1. ScTeI in Pmmn, atomically thin sheet, 2 monolayers: HSE06+D3 mean nearest-neighbour (NN) spacing 2.895 Å, z_max − z_min of the atomic positions 15.20 Å, average spacing between neighboring layers 8.842 Å
2. ordered In₀.₅Ga₀.₅Se₀.₅Te₀.₅ in R3m, neutral vacancy on the In sublattice (next to 1 Ga and 3 Te), 32-site supercell, all Δμ = 0 relative to the elemental phases: PET-OMat-S+D3(BJ) (machine-learned potential) defect formation enthalpy ΔH_f 2.28 eV
3. strontium silver copper antimonide (Sr₂AgCu₃Sb₄) in P-4m2, neutral vacancy on the Cu sublattice (5-fold site), 30-site supercell, all Δμ = 0 relative to the elemental phases: r²SCAN defect formation enthalpy ΔH_f 0.25 eV
4. Cr₂Ni₁₃ intermetallic in P-1, neutral vacancy on the Ni sublattice (site 7 of 7), 30-atom supercell: r²SCAN average DOS within approximately ±0.4 eV of the Fermi level 1.218 states/eV per atom, spin polarisation in the vicinity of the Fermi level -18.22 %, total spin moment m_s of the cell 23.35 μ_B, maximum site-projected spin moment 2.498 μ_B
5. Pd₂Ag₅ intermetallic in C2/m, Pb incorporated on the Ag sublattice (site 1 of 3), 1 out of 20: r²SCAN lattice parameter a 9.163 Å, b 4.032 Å, c lattice constant 6.413 Å, ⟨d⟩ from the doped site to its 12 NNs 2.919 Å, volume change per atom 1.693 %
6. HgC₄N₂H₄Br₂ in C2/m, neutral vacancy on the H sublattice, 26-site supercell, all Δμ = 0 relative to the elemental phases: SevenNet-0+D3(BJ) (machine-learned potential) (remark: doubtful: it relaxed to a cell whose proportions differ from the given one's by over 8%) defect formation enthalpy ΔH_f 2.31 eV
7. Cu₇GaAl₄ intermetallic in P-1, (001) facet, film thickness 6.3 Å: HISS (remark: doubtful: it includes the strain energy of another functional's geometry) specific surface energy 1.11 J m-2
8. Ti2InN in P63/mmc, (11-20) surface, 6.1 Å film: r²SCAN+SOC (remark: doubtful: it includes the strain energy of another functional's geometry) specific surface energy 1.86 J m-2
9. Cd₃Hg₃SeTe₅ in Pmm2, neutral vacancy on the Hg sublattice (site 3 of 3), 24-site supercell, all Δμ = 0 relative to the elemental phases: SOGGA11 (remark: doubtful: it includes the strain energy of another functional's geometry) defect formation enthalpy ΔH_f 2.29 eV
10. MnFe3PtNi3 in P4mm, (110) surface, 9.2 Å film: GGA-PBEsol specific surface energy 2.44 J m-2
11. TaNbSn intermetallic in I4mm, (100) facet, film thickness 3.5 Å: HSE work function 3.68 eV
12. Hf4AlC3 in P63/mmc, N substituting for C (site 1 of 2), 16.7% N: r²SCAN lattice parameter a 3.269 Å, c lattice constant 24.89 Å, ⟨d⟩ from the doped site to its 6 NNs 2.318 Å, volume change per atom -1.173 %
13. silver copper tin telluride (AgCuSnTe₃) in P2₁/m, neutral Cu on the Te site (next to 3 Ag, 2 Sn and 1 Te), 24-atom supercell: r²SCAN (remark: doubtful: the cells may differ in a second way, such as a distortion that only some of them made, so their differences needn't come from the stated change) maximum host-atom displacement 0.603 Å
14. RuRh₈ intermetallic, (100) thin film, film thickness ~8 Å, {110}-oriented with respect to the parent cubic axes, Ni in place of the outermost Rh: r²SCAN spin polarisation in the vicinity of the Fermi level -10.66 %, maximum site-projected spin moment 0.959 μ_B
15. La₂PtPd intermetallic, (11-20) thin film, thickness ≈ 8 Å, indexed as {110} in the underlying cubic cell: r²SCAN work function 3.19 eV
16. (100) MgGaNO surface in Pca2₁, film thickness 11.2 Å: r²SCAN calculated minimum direct band gap 2.207 eV
17. CsAuSe2S in C2/c: GGA-PBEsol bulk modulus B 15 GPa
18. BeCdSn2As4 in I-42m, neutral Be vacancy, 32-atom cell, from the pure elements: GGA-PBEsol defect formation enthalpy ΔH_f 1.75 eV
19. Nb₃WMo₂ intermetallic in Cm, (010) facet, film thickness 6.4 Å: BEEF-vdW work function 4.28 eV
20. Y2Sc2GeBiTe2 in P2/m: r²SCAN bulk modulus B 63 GPa
21. AgInGa₂ intermetallic in P4/mmm, neutral Ag on the In site, 32-atom supercell: HSE average DOS within approximately ±0.4 eV of the Fermi level 0.339 states/eV per atom
22. IrCoCuAl intermetallic, (110) thin film, thickness of about 8 Å, with substitution of the outermost Al by Ru: r²SCAN (remark: doubtful: the cell isn't fully relaxed) average DOS within approximately ±0.2 eV of the Fermi level 0.738 states/eV per atom, spin polarisation in the vicinity of the Fermi level -16.52 %, maximum site-projected spin moment 2.045 μ_B
23. BiBr in P-1, Sn substituting for Bi (site 1 of 4), 1 in 16: r²SCAN+D3(BJ) lattice parameter a 4.251 Å, b 7.041 Å, c lattice constant 19.55 Å, ⟨d⟩ from the doped site to its 5 NNs 2.943 Å, volume change per atom -0.773 %
24. RbCdIrCl6 in P312: GGA-PBEsol G_VRH 7.43 GPa, Hill-averaged Young's modulus 19.63 GPa, elastic stiffness coefficient c11 38.51 GPa, elastic stiffness coefficient c12 20.02 GPa, elastic stiffness coefficient c13 11.45 GPa
25. VFeIrRh in I-4m2: TM (remark: doubtful) average DOS within approximately ±0.4 eV of the Fermi level 0.820 states/eV per atom, maximum site-projected spin moment 2.475 μ_B
26. copper bismuth oxide (Cu₂BiO₄) in I4₁/a: GGA-PBEsol enthalpy of formation -0.86 eV/atom
27. strontium hafnium aluminum oxide (Sr₂HfAlO₆) in Fm-3m, Ca incorporated on the Sr sublattice, 1 out of 8: HSE average DOS within approximately ±0.4 eV of the Fermi level 0.371 states/eV per atom
28. barium ruthenium oxide (BaRuO₃) in P6₃mc: r²SCAN+SOC (remark: doubtful: the cell's symmetry or starting geometry may have kept it from a lower structure) average DOS within approximately ±0.4 eV of the Fermi level 0.576 states/eV per atom
29. In₂Al₄As₃Sb₃ in P3m1, Te incorporated on the Sb sublattice (site 3 of 3), 1 out of 12: r²SCAN lattice parameter a 4.291 Å, c lattice constant 21.13 Å, ⟨d⟩ from the doped site to its 4 NNs 2.824 Å, volume change per atom 0.587 %
30. calcium lanthanum nitride (CaLa₄N₄) in I4/m: PET-OMat-S (machine-learned potential) V/N 20.5 A^3/atom
31. ordered Ba₀.₅Sr₀.₅GeN₂ in I-4: GGA-PBEsol elastic stiffness coefficient c33 114.4 GPa, elastic stiffness coefficient c44 60.69 GPa, highest phonon frequency at q = 0 for the cell used in the calculation 758.6 cm^-1, Poisson's ratio (Hill) 0.305, longitudinal wave velocity of the polycrystalline aggregate 5.543 km s⁻¹, aggregate shear-wave velocity V_S 2.937 km s⁻¹
32. manganese iron cobalt boride (Mn₂FeCo₅B₄) in Cm, neutral Mn on the Co site (site 4 of 5), 36-site supercell, all Δμ = 0 relative to the elemental phases: GGA-PBEsol defect formation enthalpy ΔH_f -0.17 eV